DFT results

formula & system & method & result \\
\hline
[Co(C$_{3}$H$_{4}$N$_{2}$)$_{3}$(H$_{2}$O)$_{3}$]²⁺ in aqueous solution & octahedral, quartet, ligand bound by 3 ring N, protonated at ring N ×3; ligand, in any protonation state: imidazole & B3LYP-D4/C-PCM with 12 explicit outer waters & average Co–N(ring) bond length 2.109 Å; ⟨r(Co–OH2)⟩ 2.203 Å; count of donated hydrogen bonds to outer-sphere water 7; no. of H-bonds accepted from outer H₂O 1 \\
[Co(C$_{6}$H$_{5}$N$_{3}$)(OH)(H$_{2}$O)$_{4}$]²⁺ in aqueous solution & octahedral, singlet, ligand bound by 1 ring N, protonated at ring N; ligand, in any protonation state: benzotriazole & B3LYP-D4/C-PCM with 12 explicit outer waters & average Co–N(ring) bond length 1.921 Å; average Co–O distance to the hydroxo ligands 1.854 Å; ⟨r(Co–OH2)⟩ 1.944 Å; count of donated hydrogen bonds to outer-sphere water 10; no. of H-bonds accepted from outer H₂O 2 \\